Computed values

r²SCAN+rVV10 predicts that a neutral Si vacancy (site 2 of 2) in Sn3Si2 (Imma, no. 74) (supercell of 30 atoms) has a density of states within about 0.4 eV of the Fermi level of 0.256 states/eV per atom.

DFT (PBEsol) predicts that Mo12RhPb3 (Fm-3, no. 202) has a volume of 16.3 Å³/atom.